Calculated properties

1. GaVO₃ (R3̄): r²SCAN calculated Eg 0.15 eV
2. Sc₂InCl₃F₄ (Immm): r2SCAN+rVV10 formation energy from the elements -3.13 eV atom⁻¹
3. TlBiOF₂ (P2₁/m): r²SCAN atomic volume 20.0 Å³/atom
4. cupric chloride (C2/c): PBE, unrelaxed mean altermagnetic splitting ⟨ΔE⟩ (GGA-PBE) 0.079 eV, max. AM spin splitting (DFT-PBE) 0.30 eV, maximum local magnetic moment (PBE) 0.50 μB
5. dilithium metasilicate (C2/c): r²SCAN shear modulus 141 GPa, Young's modulus (Y) 329 GPa
6. KCd₃InO₅ (P2/m): r²SCAN bulk modulus 121 GPa
7. RaVHO₂ (Cmcm): r2SCAN+U+rVV10 atomic volume 14.3 Å³/atom
8. TiPdP8 (P-31c): r²SCAN magnetization M 0.00 μ_B/atom